First-principles data

formula & symmetry & case & method & remark & result \\
\hline
Si$_{5}$C$_{2}$Ge$_{3}$ & R3m, #160 & P = 4 GPa & LDA & - & density of states within about 0.2 eV of the Fermi energy 0.159 states/eV per atom \\
Hf4AuGeN2 & P-6m2 & - & HSE06 & - & density of states within about 0.2 eV of the Fermi energy 0.292 states/eV per atom \\
ZrHf$_{2}$N & Cmmm, #65 & uniaxial strain ε = +1.2% along [010] & optB88-vdW & - & density of states within about 0.2 eV of the Fermi energy 0.473 states/eV per atom; mean carrier speed at the Fermi energy 3.741 10⁵ m/s \\
MoVC$_{2}$ & R3m, #160 & - & HSE12s & - & density of states within about 0.2 eV of the Fermi energy 0.384 states/eV per atom; mean carrier speed at the Fermi energy 4.567 10⁵ m/s; modulus of rigidity (Hill average) 239.9 GPa; Young's modulus (Voigt–Reuss–Hill average) 593.8 GPa; single-crystal elastic constant C11 679.8 GPa; single-crystal elastic constant C12 181.0 GPa \\
Al$_{2}$Hf$_{3}$B$_{4}$ & R32, #155 & uniaxial strain ε = -0.8% along [1$\bar{1}$00] & PBEsol & - & density of states within about 0.2 eV of the Fermi energy 0.129 states/eV per atom; E(ε) − E(0) 0.704 meV per atom; uniaxial stress (tension positive) -2.327 GPa \\
ZnPt$_{3}$ & I4/mmm, #139 & - & r2SCAN & - & density of states within about 0.2 eV of the Fermi energy 1.100 states/eV per atom; mean carrier speed at the Fermi energy 2.744 10⁵ m/s; orientationally averaged unscreened plasma frequency 4.699 eV; in-plane Drude plasma frequency 4.816 eV; direction-averaged ρλ 9.256 10⁻¹⁶ Ω m²; ab-plane ρ × λ 7.940 10⁻¹⁶ Ω m² \\
GaAgPdPt & P4mm, #99 & - & r2SCAN & - & density of states within about 0.2 eV of the Fermi energy 0.259 states/eV per atom; mean carrier speed at the Fermi energy 9.491 10⁵ m/s; orientationally averaged unscreened plasma frequency 6.784 eV; in-plane Drude plasma frequency 6.363 eV; unscreened plasma frequency along c 7.555 eV; direction-averaged ρλ 11.55 10⁻¹⁶ Ω m² \\
ZnPt$_{2}$Sc & I4/mmm, #139 & uniaxial strain ε = -0.75% along [100] & r2SCAN+SOC & - & density of states within about 0.2 eV of the Fermi energy 0.295 states/eV per atom; mean carrier speed at the Fermi energy 7.168 10⁵ m/s; E(ε) − E(0) 0.372 meV per atom; uniaxial stress (tension positive) -0.969 GPa \\
AlCu$_{2}$Ti & F$\bar{4}$3m, #216 & - & SOGGA11 & - & density of states within about 0.2 eV of the Fermi energy 0.608 states/eV per atom; mean carrier speed at the Fermi energy 3.192 10⁵ m/s \\
Al$_{2}$CuHf & P4/mmm, #123 & - & HSE06 & - & density of states within about 0.2 eV of the Fermi energy 0.270 states/eV per atom; mean carrier speed at the Fermi energy 7.920 10⁵ m/s; modulus of rigidity (Hill average) 78.46 GPa; Young's modulus (Voigt–Reuss–Hill average) 192.5 GPa; single-crystal elastic constant C11 199.0 GPa; single-crystal elastic constant C12 84.43 GPa \\
CrC (chromium monocarbide) & Fm$\bar{3}$m, #225 & +0.8% biaxial strain parallel to (110) & r2SCAN+SOC & - & density of states within about 0.2 eV of the Fermi energy 0.441 states/eV per atom; maximum local spin moment 2.195 Bohr magnetons; maximum on-site orbital magnetic moment (absolute value) 0.021 Bohr magnetons \\
Sn$_{4}$AgCo & P4/mmm, #123 & - & TPSS & - & density of states within about 0.2 eV of the Fermi energy 0.534 states/eV per atom \\
HfIrCu & Cmcm & - & PBEsol & - & density of states within about 0.2 eV of the Fermi energy 0.574 states/eV per atom \\
Ga$_{3}$Al$_{2}$AsBi$_{4}$ & Imm2, #44 & - & r2SCAN & - & density of states within about 0.2 eV of the Fermi energy 0.031 states/eV per atom \\
NiTaSi & C2/m, #12 & - & r2SCAN & - & density of states within about 0.2 eV of the Fermi energy 0.438 states/eV per atom; orientationally averaged unscreened plasma frequency 3.735 eV; direction-averaged ρλ 15.12 10⁻¹⁶ Ω m² \\
NbNiB & P-62m & - & r2SCAN & doubtful: the average over energy may be far from the value at the Fermi level itself, and can even change the other way & density of states within about 0.2 eV of the Fermi energy 0.410 states/eV per atom \\